We ran LAK on r2SCAN geometries on an In atom (bonded to 6 O; 3.22 Å from the defect) at an O vacancy holding one H (charge -1; as H on metal; the missing O was bonded to 3 In and 1 Zn; nearest metals In at 1.7 Å, In at 2.1 Å, In at 2.5 Å, In at 2.7 Å and Zn at 3.7 Å) in amorphous In-Ga-Zn oxide (In:Ga:Zn = 3:1:2) (remark: such values missed their lab check, which had only other elements; a learned potential made the glass; it may ionize in a larger cell; metals trap two of the electrons, and in HSE06 such forms are almost never as stable as charge +1) and found that its QCC C_Q for In-115 is 173 MHz.